Gd2Zn2SbAsO2 [P4mm, #99] / r2SCAN / effective hole mass parallel to the ab plane: 0.24 m_e / hole effective mass along the c axis: 2.0 m_e